Simulation summary

ordered Ba0.5Sr0.5SnZnSb2 (Cm, monoclinic); HSE06 (remark: doubtful: it includes the strain energy of another functional's geometry); energy of mixing from BaSnZnSb2 and SrSnZnSb2 in the Cmc21 structure: 3.017 meV/atom